{"compound": "Ga7P2As3Sb2", "space_group": "R3m", "method": "PBEsol", "lowest optical phonon frequency at Γ (imaginary shown as negative) [cm-1]": 30.92, "average lattice thermal conductivity at 300 K [W/(m·K)]": 15.55, "lattice contribution to the thermal conductivity normal to the c axis at 300 K [W/(m·K)]": 18.28, "average lattice thermal conductivity of the isotopically pure crystal at 300 K [W/(m·K)]": 15.84}